Formula; Space group; Functional; G [GPa]; Elastic modulus (E) [GPa]
monoclinic C2H6TeI2; C2/c; r2SCAN; 2; 5
tetragonal Th2N2Te; I4/mmm; r2SCAN; 41; 106
tetragonal K4ZrTe4; P42/nmc; r2SCAN+rVV10; 6; 15
orthorhombic Sr2GdCu3O7; Pmmm; r2SCAN+U; 57; 150
Y2GaAs; Cmcm; r2SCAN; 49; 121
tetragonal Ti2Cu3; P4/nmm; PBEsol; 65; 171
monoclinic AgNi3O2F6; P2/m; r2SCAN+U; 38; 98
RbScTe2; R-3m; r2SCAN+rVV10; 21; 52